DFT results

At the DFT-r2SCAN level, TlAlO2 (space group Fd-3m) shows a net magnetization of 0.00 μB per atom.